Task: estimate the PBE+U result for NaVO2 in C2/m.
Answer: total magnetic moment per atom 0.50 Bohr magnetons per atom

Q: What does r2SCAN give for MgNiV4O8 in Cc?
A: The total magnetic moment per atom is 0.00 Bohr magnetons per atom.

Task: estimate the HSEsol result for Gd3CeO4 in Amm2 (remark: doubtful: the run may have ended in a false, metastable or unconverged electronic or spin state).
Answer: total magnetic moment per atom 3.21 Bohr magnetons per atom

Q: What does PBE give for TiSi2 (titanium disilicide) in Fm-3m?
A: The total magnetic moment per atom is 0.13 Bohr magnetons per atom.